{"formula": "InGaZnO4 in a low-density amorphous state at 4.75 g/cm³", "case": "O atom (bonded to 4 In; 3.76 Å from the defect) at an O vacancy (charge +2; the missing O was bonded to 1 In, 1 Ga and 1 Zn; nearest metals In at 2.3 Å, Zn at 2.4 Å, Ga at 2.7 Å, Zn at 2.9 Å and Zn at 3.5 Å)", "xc": "LAK on r2SCAN geometries", "remark": "such values missed their lab check; a learned potential made the glass; includes a lasting rearrangement of the glass; the sign means little, as η is near 1", "quadrupole coupling C_Q of ¹⁷O [MHz]": -2.31}